formula; space group; theory; mixing energy relative to HgS and HgSe in the F-43m structure [meV atom⁻¹]
ordered HgSe0.25S0.75; P-43m, no. 215; Stillinger-Weber (force field); 2.908